First-principles data

* HfZrCSi in P4/mmm, (110) surface plane, 5.0 Å thick film: DFT (PBEsol) density of electronic states g(E) within roughly 0.2 eV on either side of the Fermi level 0.221 states/eV per atom
* Au3AgZn4 in R-3m, neutral Zn vacancy (14-fold site), 32-atom cell, from the pure elements: DFT (r2SCAN) formation energy 0.53 eV
* Fe2TiO5 in C2/c, Co substituting for Fe, 1 in 8: r2SCAN+rVV10 (remark: doubtful: it includes the strain energy of another functional's geometry) substitution energy E_sub 1.46 eV
* TiNb2Mo4Al in R-3m: SCAN+rVV10 density of electronic states g(E) within roughly 0.2 eV on either side of the Fermi level 0.894 states/eV per atom
* Ti2NiZn5 in I4/mmm, (100) surface plane, 7.7 Å thick film: DFT (PBEsol) density of electronic states g(E) within roughly 0.2 eV on either side of the Fermi level 0.743 states/eV per atom, spin polarisation in the vicinity of the Fermi level -2.67 %, largest local spin magnetic moment μ_spin 0.894 μ_B
* AgCu2Al2 in P4/mbm: PET-MAD-S 1.6 (machine-learned potential) shear modulus (VRH average) 38.57 GPa, polycrystalline Young's modulus (Hill) 103.2 GPa, C11 129.9 GPa, C12 91.93 GPa, C13 91.56 GPa, C33 150.2 GPa
* ordered Hg0.25Zn0.75S0.25Te0.75 in P3m1, neutral Hg antisite on the S site, vs. pure elements, 32 atoms/cell: DFT (PBEsol) formation energy 2.74 eV
* BaGaSbF in P4/nmm, (101) surface, 8.3 Å film: DFT (r2SCAN) VBM depth below vacuum 3.99 eV